DFT results

[r2SCAN meta-GGA] Na₄MgTeO₆ (C2, No. 5): V/N = 11.4 Å^3/atom
[r2SCAN+rVV10] C₁₂H₁₇MnN₃ (P1̄, No. 2): V/N = 8.8 Å^3/atom
[r2SCAN+rVV10] GdDyBr6 (C2): V/N = 34.8 Å^3/atom
[r2SCAN meta-GGA] Sm₂Pd₂In (P4/mbm, No. 127): V/N = 22.9 Å^3/atom